First-principles data

[ωB97M-V//r²SCAN+rVV10 with a CCSD(T) cluster correction] α-cristobalite SiO₂(101) with 4.9 single Si-OH groups per nm², etch step (*O)3SiF + HF(g) + H2O(g) → (*O)2SiF2 + *OH + H2O(g) (HF breaking the Si-O back bond, with H2O as the proton's relay; biaxially strained by +4%), 1.76 nm² cell (remark: r2SCAN+rVV10 missed its lab check on barriers): Ea from the adsorbed state = 1.12 eV, ETS − E_separated reactants = -0.08 eV, backward barrier from the adsorbed product state = 0.80 eV, largest cumulative energy rise from any state to a later one on the reaction and desorption pathway = 1.12 eV